Calculated properties

Formula & Case & Functional & Remark & Result \\
\hline
W(110) (clean surface) & reaction Hf(NMe2)4 → C8H23HfN4* + H* (by C-H scission; Hf(NMe2)4 = tetrakis(dimethylamido)hafnium) at a full inhibitor layer of butanoic acid (bound by nPrCOOH → C4H7O* + O* + ½ H2; 4.0 per nm²), 1.48 nm² supercell & optB88-vdW//r2SCAN+rVV10 & not checked against measurements; an unconfirmed saddle & transition-state energy relative to the separated reactants -0.33 eV; activation barrier relative to the adsorbed state 0.87 eV; E_TS(inhibited) − E_TS(uninhibited), each at its best site 2.60 eV \\
a-HfO2 with a surface OH coverage of 6.7 per nm² & reaction O-H* + Hf(OtBu)4 → O-Hf(OtBu)3* + tBuOH (Hf(OtBu)4 = tetrakis(tert-butoxo)hafnium) at a full inhibitor layer of bis(dimethylamino)dimethylsilane (bound by SiMe2(NMe2)2 + H* → SiC4H12N* + C2H7N; 1.7 per nm²), 1.19 nm² supercell & r2SCAN+rVV10 & not checked against measurements; a higher saddle may lie on the way; a surface atom is drawn up, over an unknown barrier; an unconfirmed saddle; one patch of a glass that a learned potential made & transition-state energy relative to the separated reactants 0.59 eV; E_TS(inhibited) − E_TS(uninhibited), each at its best site 2.67 eV \\